cubic Zn4SSe3 (P-43m), at 4 GPa
functional: r²SCAN
V/N: 20.8 A^3/atom

In3GaAs3Sb (Pm)
functional: GGA-PBEsol
V/N: 28.3 A^3/atom

InGa4P2Sb3 (R3m)
functional: PET-MAD-S 1.6 (machine-learned potential)
V/N: 26.5 A^3/atom

monoclinic Pt2In2Hf (C2/m)
functional: MACE-MPA-0 (machine-learned potential)
V/N: 20.5 A^3/atom

trigonal CdLiKO2 (P3m1)
functional: MS-PBEl
V/N: 15.2 A^3/atom

tetragonal Ti2Hf2O (P4/mmm), +1% uniaxial strain along [110]
functional: PBEsol+U
V/N: 16.3 A^3/atom

trigonal AlGa5P4As2 (P3m1), +2% uniaxial strain along [11-20]
functional: WC
V/N: 21.8 A^3/atom

rhombohedral Al4Ni (R-3m)
functional: GGA-PBEsol
V/N: 14.6 A^3/atom